Simulation summary

| compound | symmetry | case | theory | result |
|---|---|---|---|---|
| Mg4Pt2InAl | P-6m2, No. 187 | - | r2SCAN meta-GGA | volume 18.7 Å³ per atom |
| GaAlNSb (0 1 0) | Cc, No. 9 | 7.5 Å thin film | HSE06 hybrid DFT | calculated band gap 1.17 eV |
| MgRuIn2 (1 1 0) | Cmcm, No. 63 | 9.7 Å thin film | SG4 | work function 3.59 eV |
| Ti3Te4 | - | (110)-oriented slab, slab thickness of about 7 Å | TASK | ionization potential 4.15 eV |